{"formula": "K1 O4 Se1", "sg": "P-1", "case": "+0.75% axial strain in the [100] direction", "xc": "HSE", "mean atomic volume [Å³/atom]": 18.3}
{"formula": "Cd7 Hg1 S7 Se1", "sg": "R3m", "xc": "r²SCAN", "unit cell dimension a [Å]": 4.186, "unit-cell edge length c [Å]": 82.09, "mass density [g/cm³]": 5.162, "average distance from each atom to its closest neighbor [Å]": 2.556}